DFT results

compound, case, method, remark, result
a 5-atom Au cluster on bare monoclinic HfO2(-111), lowest flat-lying form, r²SCAN+rVV10, -, "shortest intracluster Au–Au distance 2.57 angstrom; shortest distance to a surface O atom 2.14 angstrom; Bader net charge on the supported cluster (positive = electron-deficient) -0.20 e; m_s of the cluster (Hirshfeld, net) 0.9 μ_B; cluster/support interaction energy with the isolated cluster kept at its adsorbed geometry (positive for attraction) 3.75 eV"
Si(CH3)(N(C(CH3)(NCH(CH3)2))(CH(CH3)2)) adsorbed on Cu(111), -, rev-vdW-DF2, -, "total net Bader charge summed over the adsorbate atoms 0.19 e; adsorbate-induced work function change, one adsorbate per 1.41 nm² -1.25 eV; highest harmonic wavenumber of the adsorbate 3086 cm⁻¹"
"methylated amorphous SiO2 (a model of SiOCH), with 2.8 Si-CH3 and 1.4 OH per nm²", "reaction APTES → C9H22NO3Si* + H* (by N-H scission, opening one of the surface's Si-O bonds; APTES = (3-aminopropyl)triethoxysilane), 1.45 nm² cell, gas at 10 Pa", transition-state theory on optB88-vdW//r²SCAN+rVV10, "r2SCAN+rVV10 missed its lab check on sticking probabilities; one patch of a glass that a learned potential made; the product can fall back, so it assumes a further step that takes 1 s; the slab may have a lower form; with estimated vibrations", "log10 of the site-normalized net reaction rate in s⁻¹ at 150 °C, with competing channels neglected -8.0; log10 of the site-normalized net reaction rate in s⁻¹ at 250 °C, with competing channels neglected -8.8; log10 of the site-normalized net reaction rate in s⁻¹ at 350 °C, with competing channels neglected -10.4; log10 of the site-normalized net reaction rate in s⁻¹ at 450 °C, with competing channels neglected -11.6"
"bare Si(100), with buckled dimers (p(2×2))", "surface Si atom (bonded to 3 Si, and to N of the adsorbate; 0.4 Å below the adsorbate-free surface's top heavy atom; one of 2 alike) beside intact adsorbed N2O, coverage 0.85 per nm²", r²SCAN ΔSCF on r²SCAN+rVV10 geometries, "at best metastable, as a reacted form is lower", "Si 2p3/2 XPS binding energy referred to the vacuum level of the surface before adsorption and calibrated to a single measured peak 104.51 eV; binding energy offset of the silicon 2p3/2 photoemission peak from the substrate's own peak 0.27 eV; Si 2p3/2 core-level shift excluding final-state screening, relative to the same line of the substrate 0.10 eV; final-state (screening) contribution to the Si 2p3/2 binding energy shift from the substrate line 0.17 eV"